Computed values

DFT-r2SCAN run on Ti5ON4 (space group R-3m, rhombohedral) finished: net magnetic moment = 0.0 μB/atom
r2SCAN+rVV10, for the best-conducting or the mean polarisation run on RbCdIn6 (space group P4/mmm, tetragonal) finished: energy of the lowest plasmon for the best-conducting or the mean polarisation = 10.26 eV
DFT-r2SCAN run on HfO2 (space group Pbcn) finished: net magnetic moment = 0.0 μB/atom
r2SCAN+rVV10 run on Sn2BrF3 (space group P-3m1, trigonal) finished: net magnetic moment = 0.0 μB/atom
r2SCAN+rVV10, for the best-conducting or the mean polarisation run on KInCl (space group P4/nmm, tetragonal) finished: energy of the lowest plasmon for the best-conducting or the mean polarisation = 4.36 eV
PBEsol, harmonic run on LaAcBr6 (space group P-6) finished: lowest optical phonon at Γ (negative if imaginary) by PBEsol = 65 cm⁻¹, highest phonon at Γ without the LO shift by PBEsol = 153 cm⁻¹, lowest phonon among the waves that double the cell (negative if imaginary) by PBEsol = 24 cm⁻¹, most imaginary phonon (negative, or 0 if there is none) by PBEsol = 0 cm⁻¹, top of the phonon spectrum by PBEsol = 174 cm⁻¹, mean phonon frequency by PBEsol = 102 cm⁻¹
DFT-r2SCAN run on LiBe2B4 (space group Immm, orthorhombic) finished: theoretical band gap = 0.0 eV
rev-vdW-DF2 run on mitrofanovite Pt3Te4 finished: net magnetic moment = 0.0 μB/atom
r2SCAN+D4 run on Zr3Te2 (space group I4/mmm, tetragonal) finished: volume = 26 Å³/atom
r2SCAN+rVV10 run on SrAu2Al (space group P63/mmc, hexagonal) finished: net magnetic moment = 0.0 μB/atom
DFT-r2SCAN run on BaLaNi3As3O (space group P4/nmm, tetragonal) finished: spin polarisation of the current, negative for the minority spin = 0.0 %, lowest plasma frequency of any direction = 0.40 eV, highest plasma frequency of any direction = 4.90 eV, resistivity times mean free path = 14.6 10⁻¹⁶ Ω m², resistivity times mean free path, along the best axis = 9.8 10⁻¹⁶ Ω m², root-mean-square Fermi velocity = 4.64 10⁵ m/s
DFT-HSE06 run on MgHF (space group C2/m, monoclinic) finished: net magnetic moment = 0.0 μB/atom
DFT-r2SCAN run on CoPdBe2 (space group P4/mmm, tetragonal) finished: volume = 10 Å³/atom
DFT-r2SCAN run on Zn2Al2SbN5 (space group C2, monoclinic) finished: net magnetic moment = 0.0 μB/atom
DFT-r2SCAN run on ordered Zr0.5Ti0.5Nb4 (space group P4/mmm, tetragonal) finished: density = 7.97 g/cm³, cohesive energy = 6.13 eV/atom, states at Fermi level = 1.549 per eV per atom
DFT-HSE06 run on Ca2PbO4 (space group Pbam, orthorhombic) (remark: without LO-TO splitting) finished: highest zone-center phonon frequency = 582 cm-1
r2SCAN+rVV10 run on ordered KBr0.5Cl0.5 (space group R-3m, rhombohedral) finished: theoretical band gap = 5.2 eV
G0W0 from r2SCAN (with r2SCAN's spin-orbit coupling added) run on Ra2AsCl (space group R-3m, rhombohedral) finished: theoretical least direct gap by G0W0 with spin-orbit coupling = 2.14 eV, theoretical excess of the least direct gap over the band gap by G0W0 with spin-orbit coupling = 0.07 eV
DFT-r2SCAN run on Y2ZrO5 (space group P21/c, monoclinic) (remark: without LO-TO splitting) finished: highest zone-center phonon frequency = 741 cm-1
vdW-DF-cx run on ThBeSiC2 (space group P3m1, trigonal) finished: net magnetic moment = 0.0 μB/atom
HSE06 with spin-orbit coupling run on PtI4 (space group C2/c) finished: band gap by HSE06 with spin-orbit coupling = 0.72 eV, inversion energy by HSE06 (negative if inverted) = 1.19 eV, topological band gap by HSE06 = 0.00 eV
DFT-PBEsol run on SrCd4Al (space group Cmmm, orthorhombic), wavelength: 532, thickness: 10 finished: least plasma energy over polarisations = 4.98 eV, reflectance at 532 nm = 73 %, plasmonic quality −ε1/ε2 at 532 nm = 0.97, lightness L* = 88, redness a* = -1, yellowness b* = 0.00
r2SCAN, of the electrons alone, at long wavelengths run on Ag3TaTe4 (space group P-43m, cubic) finished: birefringence = 0.000, refractive index = 2.594
DFT-r2SCAN run on TiGe2O6 (space group Cmmm, orthorhombic) finished: net magnetic moment = 0.0 μB/atom